Simulation summary

| crystal | space group | case | theory | remark | result |
|---|---|---|---|---|---|
| K2ScInO4 | P2/m | - | DD-RSH-CAM+SOC | - | theoretical VBM–CBM gap 6.05 eV |
| Ni4Au | No. 12 | - | PBEsol | doubtful: it relaxed to a cell whose proportions differ from the given one's by over 8% | magnetic moment per atom 0.49 μB/atom |
| MgNb2Ir3 | No. 123 | - | r2SCAN | - | N(E) within ~0.2 eV of E_F 0.750 states/eV per atom |
| Nb2PdSi2 | No. 71 | under uniaxial strain of +0.75% in the [100] direction | PBEsol | - | lowest q = 0 optical phonon frequency ν_opt (minus sign if imaginary) 113.5 1/cm |
| BSiSbN4 | No. 146 | - | DD-RSH-CAM | - | theoretical VBM–CBM gap 5.00 eV |
| Cs2K2ZnBiP | No. 160 | - | r2SCAN | - | mean atomic volume 44.1 Å³ per atom |
| GaSbTa2O8 | P2 | - | HSE06 | doubtful: the cell and its end members may not have kept one structure | mixing energy relative to SbTaO4 and GaTaO4 in the Pnc2 structure 40.21 meV per atom |
| Ca2Li3 | No. 164 | - | PET-MAD-S 1.6 (machine-learned potential) | - | formation energy from the elements 0.10 eV atom⁻¹ |
| NiAs-type AlAs | P63/mmc | +2% uniaxial strain along [0001], other dimensions held | GFN1-xTB (tight binding) | doubtful: it relaxed to a cell whose proportions differ from the given one's by over 8% | energy relative to the unstrained structure 3.701 meV per atom; longitudinal stress in uniaxial tension (+) or compression (−) 3.104 GPa |
| TlInS | No. 63 | -1.6% biaxial strain parallel to (001) | r2SCAN | - | maximum first-shell S–neighbour separation r_max 2.584 Å; relative change in the (001) interplanar spacing 0.151 % |
| InGa4P3As2 | No. 44 | - | PET-OMAD-S (machine-learned potential) | without LO-TO splitting | maximum zone-center phonon frequency (no LO-TO splitting) 360 1/cm |
| MnAlGe | No. 107 | - | HSE06 | - | theoretical minimum direct energy gap 2.102 eV |